First-principles data

At the PBE level, N4Nb2TaZr (Pmm2, No. 25) (-3% equibiaxial strain in (001)) shows a DOS near EF (about ±0.2 eV) of 0.310 states/eV per atom.
According to r²SCAN, Hf2ZrNbN4 (Cmmm) (-4.5% uniaxial strain along [001], other dimensions held) has a DOS near EF (about ±0.2 eV) of 0.327 states/eV per atom and a σ (uniaxial, tension positive) of -25.93 GPa.